{"formula": "trigonal Mg6O5(O2)", "sg": "P-3m1, no. 164", "xc": "DFT-HSE06", "calculated smallest direct gap [eV]": 5.33}
{"formula": "Cs3K2Mg4F13", "sg": "I4/mmm", "xc": "r2SCAN+rVV10", "elastic shear modulus [GPa]": 33, "Young's modulus of elasticity [GPa]": 84}